First-principles data

SiH2(NHtBu)2 adsorbed on bare Cu(111), molecular adsorbate, areal density 0.67 nm⁻² by r2SCAN+rVV10 => length of the shortest adsorbate-to-surface Si-Cu bond 2.35 angstrom, length of the shortest adsorbate-to-surface N-Cu bond 2.22 angstrom, length of the shortest adsorbate-to-surface H-Cu bond 1.62 angstrom, largest Si-H bond length change upon adsorption 0.154 angstrom, largest Si-N bond length change upon adsorption 0.067 angstrom, largest C-N bond length change upon adsorption 0.030 angstrom